{"compound": "amorphous HfO₂ with 6.7×10¹⁴ OH/cm²", "system": "reaction [C4H10O3P]H* + Hf(NEtMe)4 → [C4H10O3P]Hf(NEtMe)3* + HNEtMe (Hf(NEtMe)4 = tetrakis(ethylmethylamido)hafnium) at a full inhibitor layer of butylphosphonic acid (bound by BuPO3H2 + OH* → PC4H10O3* + H2O; 3.3 per nm²), 1.19 nm² supercell, gas pressure 10 Pa", "method": "transition-state theory on rev-vdW-DF2//r2SCAN+rVV10", "remark": "not checked against measurements; from a constrained structure, not a true saddle; one patch of a glass that a learned potential made; with estimated vibrations", "activation energy of the reaction from the adsorbed state, from the local Arrhenius slope at 250 °C [eV]": 0.59, "log10(k/s⁻¹) from the adsorbed state at 250 °C": 3.7, "lg(k_rev/s⁻¹), T = 250 °C": 4.4, "log10 of the reaction probability at 250 °C": -10.9}
{"compound": "H2 adsorbed on Ru(0001) precovered with 11.8 O per nm²", "system": "1.02 nm² cell", "method": "rev-vdW-DF2", "remark": "a stray imaginary mode, so a lower structure may lie near", "net charge of the adsorbed species by Bader analysis [e]": 0.00, "ΔΦ_ads [eV]": -0.02, "highest harmonic wavenumber of the adsorbate [cm⁻¹]": 4277}
{"compound": "isolated Ta⁰–Tl⁰ atom pair", "system": "lowest state found, referenced to the free atoms", "method": "scalar-relativistic ωB97M-V", "remark": "not checked against measurements; lacks spin-orbit coupling, which matters here", "interatomic potential energy U(r) at r = 2 Å [eV]": 4.902, "interatomic potential energy U(r) at r = 2.2 Å [eV]": 1.439, "interatomic potential energy U(r) at r = 2.4 Å [eV]": -0.339, "interatomic potential energy U(r) at r = 2.6 Å [eV]": -1.069}
{"compound": "the gas-phase dissociative ionization e⁻ + WClBr4 → WClBr3⁺ + Br + 2 e⁻", "method": "PBE0-D3(BJ)//ωB97X-D3(BJ)", "remark": "not checked against measurements", "thermodynamic threshold energy at 0 K [eV]": 9.96}
{"compound": "Ir_3 on clean Si(100)-p(2×2) with buckled dimers", "system": "lowest-energy configuration found, surface reaction allowed", "method": "PBEsol", "remark": "the same calculation in r2SCAN+rVV10 missed its lab check; an atom lies within the surface; includes the cost of raising sunken adatoms to the surface; it reacts with the surface, and a lower structure may well be missing", "energy released per atom when isolated adatoms aggregate into the cluster (positive if exothermic) [eV]": 0.86}
{"compound": "amorphous InGaZnO4 (cooled at 270 K/ps)", "system": "O atom (bonded to 1 In, 1 Ga and 2 Zn; to 1 In, 1 Ga and 1 Zn without the defect; 3.72 Å from the defect) at interstitial H (charge +1; as a hydroxyl; nearest metals Ga at 2.4 Å, Zn at 2.4 Å, Zn at 2.6 Å, Zn at 2.9 Å and Zn at 3.2 Å)", "method": "r²SCAN", "remark": "not checked against measurements; a learned potential made the glass; without the cell's charged background, about 0.2 eV higher per unit of positive charge; with the core hole its sign may differ", "initial-state O 1s core-level binding energy shift relative to the O average in the defect-free film [eV]": 0.47, "initial-state contribution to the O 1s binding energy shift, referenced to the same atom with no defect present [eV]": 0.80}
{"compound": "β-Si₃N₄", "system": "nearest-neighbor B_{Si}–Si_{N} pair, charge +2, C1 symmetry, local vibrational mode: the highest of 2, mainly a stretch of N-B", "method": "r²SCAN", "kinetic energy distribution (KED) fraction for the B atom in the defect": 0.57, "squared amplitude of the normalised mass-weighted eigenvector on one N atom at a distance of 1.44 Å from the defect B": 0.29, "squared amplitude of the normalised mass-weighted eigenvector on one N atom at a distance of 1.47 Å from the defect B": 0.06, "angle between the c axis and the displacement of the defect B atom [degrees]": 71}
{"compound": "In single atom + V_S(top) in free-standing 1T-PtS₂ monolayer", "system": "adatom arriving from the upper side, at its relaxed position, 47-atom periodic layer", "method": "r2SCAN+rVV10", "highest occupied molecular orbital (HOMO) energy with respect to the vacuum on the atom's side of the sheet [eV]": -5.49, "lowest unoccupied eigenvalue aligned to the electrostatic vacuum potential on the atom's side [eV]": -4.93}
{"compound": "Al₃Ni intermetallic", "space_group": "No. 62", "system": "antisite mixing between the sublattices, S_LRO = 0.75, versus 1 for the ordered crystal and 0 for random site occupancy", "method": "PBEsol", "minimum interatomic distance r_min for Ni-Ni pairs [Å]": 2.42, "minimum interatomic distance r_min for Ni-Al pairs [Å]": 2.28, "minimum interatomic distance r_min for Al-Al pairs [Å]": 2.49}
{"compound": "isolated Se⁰–I⁰ atom pair", "system": "lowest-energy electronic solution found, head-on encounter, energy as E_CM", "method": "scalar-relativistic ωB97M-V", "remark": "not checked against measurements", "r_min at 1 eV [Å]": 1.976, "r_min at 3 eV [Å]": 1.888, "r_min at 10 eV [Å]": 1.714, "r_min at 30 eV [Å]": 1.488, "r_min at 100 eV [Å]": 1.191, "r_min at 300 eV [Å]": 0.925}
{"compound": "a free-standing (011) film of 8 cation layers cut from polar orthorhombic (Pca21) ZrO2", "system": "polar axis c, with 4 H2O taken up on each face per 38 Å² cell", "method": "r2SCAN+rVV10", "remark": "not checked against measurements; includes the effect of the field from its faces' net charge", "surface excess energy per unit area relative to the parent crystal and gaseous H₂O at 0 K, averaged over both sides [J m-2]": -0.324, "energy measured from the monoclinic (P21/c) bulk and a reservoir of free H₂O at 0 K [meV per cation]": -60.9}
{"compound": "dried amorphous SiO2, with strained, exposed Si and 1.4 free OH per nm²", "system": "reaction O-H* + SiMe3(NMe2) → O-SiMe3* + HNMe2 (first ligand exchange), 1.45 nm² cell", "method": "ωB97M-V//r2SCAN+rVV10 with a CCSD(T) cluster correction", "remark": "r2SCAN+rVV10 missed its lab check on barriers; a more strongly bound state lies off this path; one patch of a glass that a learned potential made", "E_a from the adsorbed state [eV]": 0.55, "energetic span δE, max(E_j − E_i) with state j after state i, desorption included [eV]": 0.55}
{"compound": "hydroxyl-covered β-Ga₂O₃(010) surface bearing 5.8 terminal and 5.8 bridging OH groups nm⁻²", "system": "reaction O-H* + GaEt3 → O-GaEt2* + C2H6 (first ligand exchange), 1.37 nm² surface cell", "method": "r2SCAN+rVV10", "remark": "not checked against measurements", "energy of adsorption before reaction, with negative values for bound states [eV]": -1.34, "overall reaction energy, from separated reactants to separated products [eV]": -1.81, "energy of the separated products relative to the separated reactants, at the best site found [eV]": -2.27, "reaction energy from separated reactants to adsorbed products, before desorption [eV]": -2.09, "desorption energy of the gas-phase product [eV]": 0.28}
{"compound": "the reaction Ti(CH3CH(CH3)O)3(NH3)* → Ti(CH3CH(CH3)OH)(CH3CH(CH3)O)2(NH2)* on N/Ti-terminated TiN(100)", "method": "rev-vdW-DF2", "remark": "this method missed its lab check", "forward activation barrier from the adsorbed reactant [eV]": 0.87}
{"compound": "vacant O site in amorphous In–Ga–Zn oxide (In:Ga:Zn = 1:3:6)", "system": "S7 (154-atom structural model)", "method": "r²SCAN", "remark": "a learned potential made the glass; not checked against measurements; the RPA puts such levels lower in energy", "(+2/0) charge transition level below the conduction band minimum, between the most stable site of each charge state [eV]": -0.06}
{"compound": "gas-phase reaction Al(CH3O)I2 → Al(CH3O)I + I", "method": "a collision-limit estimate on r2SCAN-D4//PBE0-D3(BJ) with Lindemann falloff", "remark": "not checked against measurements", "log10 of the upper-bound rate coefficient in s⁻¹ (300 °C, 100 Pa N₂ buffer gas)": -12.6}